| Compound | Symmetry | Case | Functional | Remark | net magnetic moment μ [μB per atom] | measured |
|---|---|---|---|---|---|---|
| Co4HfAl3 | Im-3m | - | r2SCAN meta-GGA | - | 0.13 | - |
| Bi3Fe3S8 | R-3m | - | DFT (PBEsol) | - | 0.92 | - |
| Fe2Co3Pt3 | P-4m2 | +1.6% biaxial strain in the (001) plane, other dimensions held | AM05 | - | 1.51 | - |
| MnFe2Pt4Ni5 | Pmmm | +2% uniaxial strain along [100] | DFT (PBEsol) | - | 1.18 | - |
| Co2Ni | Cm | - | DFT-LDA | - | 1.32 | - |
| CrNiTe2 | P-3m1 | +3% uniaxial strain along [11-20] | r2SCAN meta-GGA | doubtful | 0.59 | - |
| Nb3CrP3 | Cmcm | - | DFT (PBE) | - | 0.35 | - |
| RbNiCl3 | P63/mmc | -1% biaxial strain in the (0001) plane | DFT (PBEsol) | - | 0.40 | - |
| WReS3Se | P3m1 | - | DFT-LDA | - | 0.00 | - |
| Rb3KMn2F12 | P-4m2 | - | r2SCAN meta-GGA | - | 0.33 | - |
| Mn3Co3AsP2 | P-62m | +4.5% shear strain between [1-100] and [11-20] | r2SCAN meta-GGA | - | 1.06 | - |
| W3MoFe8 | P3m1 | -1% biaxial strain in the (10-10) plane | DFT (PBE) | doubtful | 0.40 | - |
| Co7Ni | Pmm2 | +1.5% biaxial strain in the (001) plane, other dimensions held | r2SCAN meta-GGA | - | 1.64 | - |
| GeMo2SnTe6 | R3 | - | PBE+D2 | - | 0.42 | - |
| TaMnP | P4/nmm | - | DFT (PBEsol) | - | 0.51 | - |
| Ni | Im-3m | - | DFT-LDA | - | 0.41 | Ni (bcc, Im-3m): saturation moment per atom 0.52 μB (film under 3.5 nm thick on GaAs(001)) |
| L12 Ni3Fe | Pm-3m | +2% biaxial strain in the (001) plane | DFT-LDA | - | 1.15 | unstrained Fe0.25Ni0.75 (Pm-3m): saturation moment per atom 1.22 μB (single crystal, 300 K, atomically ordered, volume magnetization) |
| Co | Fm-3m | - | DFT (PBEsol) | - | 1.64 | saturation moment per atom 1.7 μB (fcc, bulk phase value) |
| IrCoAl2 | P4/mmm | +2.4% uniaxial strain along [100] | DFT (PBE) | - | 0.06 | - |
| Fe2PI | R-3m | - | DFT (PBE) | - | 0.51 | - |
| CoNi2Al3 | P4/mmm | - | DFT (PBEsol) | - | 0.05 | - |
| MnFe2Pt | Pmm2 | +3% biaxial strain in the (100) plane | DFT (PBE) | - | 2.35 | - |
| Cr2Nb2C3Si | P3m1 | - | DFT (PBEsol) | doubtful | 0.17 | - |
| CoNiO4 | - | sheet, +2% uniaxial strain along a shortest lattice vector | WC | - | 0.16 | - |